gas-phase reaction Cu(Me-amd) → Cu + Me-amd, Me-amd: N,N'-dimethylacetamidinato; ωB97M-V//PBE0-D3(BJ) (remark: not checked against measurements); ΔH_diss(298 K) of the bond: 258.9 kJ mol⁻¹; ΔrG (298 K, 1 bar): 222 kJ mol⁻¹; ΔrG (500 K, 1 bar): 195 kJ mol⁻¹; ΔrG (700 K, 1 bar): 169 kJ mol⁻¹
gas-phase reaction GaCl3(OMe2) → GaCl3 + Me2O; PBE0-D3(BJ) (remark: this method missed its lab check); ΔH_diss(298 K) of the bond: 95.7 kJ mol⁻¹; reaction entropy at a temperature of 298 K and a pressure of 1 bar: 151 J/(mol K)